Calculations on CaZnGe2 [R-3m] with DFT-r2SCAN yield a resistivity times mean free path, ρλ (along c) of 30.60 10⁻¹⁶ Ω m². Calculations on ZrNi2Si2 [I4/mmm] (+1.5% uniaxial strain along [001], other dimensions held) with DFT-PBEsol yield a resistivity times mean free path, ρλ (along c) of 7.361 10⁻¹⁶ Ω m², an energy relative to the unstrained cell of 2.755 meV/atom and a uniaxial stress, positive in tension of 4.234 GPa. With DFT-PBEsol, we obtain for RuAg [P3m1] (on the lattice of RuIr) a resistivity times mean free path, ρλ (along c) of 14.67 10⁻¹⁶ Ω m². With DFT-r2SCAN, we obtain for Y3Rh2In [P4/mmm] a resistivity times mean free path, ρλ (along c) of 19.18 10⁻¹⁶ Ω m². With DFT-r2SCAN, we obtain for TiWNi2Zn2 [P-3m1] a resistivity times mean free path, ρλ (along c) of 13.22 10⁻¹⁶ Ω m². With DFT-r2SCAN, we obtain for Ag2CuIn [I4/mmm] a resistivity times mean free path, ρλ (along c) of 9.035 10⁻¹⁶ Ω m². With DFT-r2SCAN, we obtain for TaCuAl4 [P4/mmm] a resistivity times mean free path, ρλ (along c) of 12.68 10⁻¹⁶ Ω m². Calculations on NiCuIn4 [P4/mmm] with DFT-r2SCAN yield a resistivity times mean free path, ρλ (along c) of 10.81 10⁻¹⁶ Ω m². Calculations on Ca2AuZn3 [R-3m] with DFT-r2SCAN yield a resistivity times mean free path, ρλ (along c) of 12.69 10⁻¹⁶ Ω m². Calculations on Ti4RhAu [P4/mmm] with DFT-r2SCAN yield a resistivity times mean free path, ρλ (along c) of 30.39 10⁻¹⁶ Ω m². With DFT-r2SCAN, we obtain for CuAsSe [P-3m1] a resistivity times mean free path, ρλ (along c) of 30.04 10⁻¹⁶ Ω m². Calculations on NbNi2Al3 [P4/mmm] with DFT-r2SCAN yield a resistivity times mean free path, ρλ (along c) of 12.11 10⁻¹⁶ Ω m². With DFT-r2SCAN, we obtain for BaIrGe3 [I4mm] a resistivity times mean free path, ρλ (along c) of 15.44 10⁻¹⁶ Ω m². With DFT-r2SCAN, we obtain for Ti4CdAg [P4/mmm] a resistivity times mean free path, ρλ (along c) of 16.88 10⁻¹⁶ Ω m². With DFT-r2SCAN, we obtain for Ba2NiZnAs2 [P-6m2] (remark: doubtful: two programs disagree under PBEsol) a resistivity times mean free path, ρλ (along c) of 48.87 10⁻¹⁶ Ω m². With DFT-PBEsol, we obtain for Zr4CuAg [P4/mmm] (on the lattice of Zr4AuAg) a resistivity times mean free path, ρλ (along c) of 25.86 10⁻¹⁶ Ω m². With DFT-r2SCAN, we obtain for CaScPt2Al [I-4m2] a resistivity times mean free path, ρλ (along c) of 16.14 10⁻¹⁶ Ω m². Calculations on D022 WNi3 with r2SCAN+rVV10 yield a resistivity times mean free path, ρλ (along c) of 25.27 10⁻¹⁶ Ω m². Calculations on TiAlSb [P4/nmm] (on the lattice of TiGaSb) with DFT-r2SCAN yield a resistivity times mean free path, ρλ (along c) of 17.75 10⁻¹⁶ Ω m². Calculations on Au3Ag2Sn [R32] (on the lattice of Au3In2Sn) with DFT-r2SCAN yield a resistivity times mean free path, ρλ (along c) of 15.45 10⁻¹⁶ Ω m². With DFT-r2SCAN, we obtain for LaRuSn [P4/nmm] a resistivity times mean free path, ρλ (along c) of 17.80 10⁻¹⁶ Ω m². Calculations on Mg2Cu3Ge [R-3m] with DFT-PBEsol yield a resistivity times mean free path, ρλ (along c) of 11.93 10⁻¹⁶ Ω m². With DFT-r2SCAN, we obtain for CaNiZn4 [P-6m2] a resistivity times mean free path, ρλ (along c) of 8.672 10⁻¹⁶ Ω m². With DFT-r2SCAN, we obtain for Hf3RuZn2 [P4/mmm] a resistivity times mean free path, ρλ (along c) of 31.85 10⁻¹⁶ Ω m².